Calculated properties

Calculations on the gas-phase reaction Ga(NMe2)2(OiPr) → Ga(NMe2)(OiPr) + NMe2 with PBE0-D3(BJ) yield a d(Ga-N) to the leaving ligand in the reactant of 1.810 Å, a Σ(Wiberg-Mayer bond orders) to the leaving ligand of 0.92, a compliance-based force constant of the bond that breaks of 368 N/m, a net Bader charge on the leaving group in the reactant of -0.54 e and a ΔE_elec for dissociation into unrelaxed fragments of 303 kJ mol⁻¹.
Calculations on the gas-phase reaction Ga(NCO)3 → Ga(NCO)2 + NCO with PBE0-D3(BJ) yield a d(Ga-N) to the leaving ligand in the reactant of 1.798 Å, a Σ(Wiberg-Mayer bond orders) to the leaving ligand of 0.83, a compliance-based force constant of the bond that breaks of 341 N/m, a net Bader charge on the leaving group in the reactant of -0.62 e and a ΔE_elec for dissociation into unrelaxed fragments of 428 kJ mol⁻¹.
Calculations on the gas-phase reaction Ga(NEt2)3 → Ga(NEt2)2 + NEt2 with PBE0-D3(BJ) yield a d(Ga-N) to the leaving ligand in the reactant of 1.829 Å, a Σ(Wiberg-Mayer bond orders) to the leaving ligand of 0.94, a compliance-based force constant of the bond that breaks of 324 N/m, a net Bader charge on the leaving group in the reactant of -0.56 e and a ΔE_elec for dissociation into unrelaxed fragments of 326 kJ mol⁻¹.
Calculations on the gas-phase reaction Ga(acnac)3 → Ga(acnac)2 + acnac (acnac: 4-methylamino-3-penten-2-onato) with PBE0-D3(BJ) yield a d(Ga-N) to the leaving ligand in the reactant of 2.049 Å, a d(Ga-O) to the leaving ligand in the reactant of 1.994 Å, a Σ(Wiberg-Mayer bond orders) to the leaving ligand of 0.89, a net Bader charge on the leaving group in the reactant of -0.66 e and a ΔE_elec for dissociation into unrelaxed fragments of 466 kJ mol⁻¹.
With PBE0-D3(BJ), we obtain for the gas-phase reaction GaCl2(NMe2) → GaCl2 + NMe2 a d(Ga-N) to the leaving ligand in the reactant of 1.785 Å, a Σ(Wiberg-Mayer bond orders) to the leaving ligand of 0.99, a compliance-based force constant of the bond that breaks of 417 N/m, a net Bader charge on the leaving group in the reactant of -0.46 e and a ΔE_elec for dissociation into unrelaxed fragments of 309 kJ mol⁻¹.